Calculated properties

1. AgAlSr2 (Fm-3m), at the lattice parameters of Sr2AgZn: r2SCAN-L D(E) averaged from about 0.2 eV below to about 0.2 eV above E_F 0.831 states/eV per atom, average v_F 4.354 10⁵ m/s
2. Cu2GaPd (P4/mmm): r2SCAN meta-GGA ρ 9.678 g cm⁻³, mean nearest-neighbour distance 2.608 Å, a-axis length 3.688 Å, average distance from the Pd site to its 12 nearest neighbors 2.640 Å
3. CdP2Si (I-42d): DFT (PBEsol) volume 20.9 Å3/atom
4. Cs3RbCu2P2 (Pm): r2SCAN+D3(BJ) conduction-band effective mass 0.41 m_e
5. AcNa2S4Y (P2/m): r2SCAN meta-GGA (remark: without LO-TO splitting) highest optical phonon frequency at Γ 275 1/cm
6. AgS2 (Cc): OFR2 computed band-gap energy 1.52 eV
7. Sr2BiSbO6 (R-3): DFT (PBEsol) Θ_D (elastic) 338.3 K
8. CHf2N2Nb2 (Imm2): PET-OMat-S (machine-learned potential) bulk elastic modulus 228 GPa
9. Ta2Ag (P4/nmm), on the lattice of Ta2Pd: MACE-MPA-0 (machine-learned potential) lowest zone-centre optic mode frequency (negative when imaginary) 71.57 1/cm
10. In7Pb2 (P-31m): HSE06 hybrid DFT (remark: without LO-TO splitting) highest optical phonon frequency at Γ 105 1/cm
11. Al6CuLa2Si (P4mm): WC volume 19.5 Å3/atom
12. hexagonal Sb2Te, under biaxial strain of +2% in the (0001) plane: r2SCAN+D3(BJ) volume 32.2 Å3/atom